Simulation summary

Crystal & System & Functional & Remark & net growth per cycle (GPC) of Pt at 200 °C [atoms/nm²] & net growth per cycle (GPC) of Pt at 300 °C [atoms/nm²] & net growth per cycle (GPC) of Pt at 400 °C [atoms/nm²] \\
\hline
thermal ALD cycle Pt(CH$_3$)$_2$(CO)$_2$/purge/HI/purge/H$_2$/purge for Pt growth on Pt(111) & doses: 10 Pa for 2 s then 100 Pa for 10 s then 100 Pa for 10 s, with 5 s purges & a mean-field microkinetic model on rev-vdW-DF2 (worse than guessing on published processes) & this model missed its lab check; the model has no sink for the precursor's carbon, so any that stays limits growth; saturation is unsure, as dense layers rebuild the surface; by-products leave only because the model's crowding weakens their binding; self-limited growth & 7.5 & 5.7 & 5.0 \\